crystal & symmetry & theory & E_form [eV/atom] \\
\hline
EuB2O3F2 & P63cm & DFT (r2SCAN) & -3.12 \\
strontium platinum silicide SrPtSi & P213 & DFT-PBE & -0.99 \\